First-principles data

Q: What does r²SCAN give for Ti$_4$N$_5$ in I4/m (wavelength: 633, thickness: 10)?
A: The a* (+ red, − green) is -2, the b* (yellowness/blueness) is 6, the CIELAB chroma is 6, the planar-surface α$_s$ is 60 %, the visible light transmittance of a film 10 nm thick is 36 % and the photon-energy span of the hyperbolic band is 0.00 eV.

Q: What does r2SCAN, from the optical spectrum give for MnAl$_2$ in I4/mmm?
A: The ω$_p$,intra is 4.65 eV.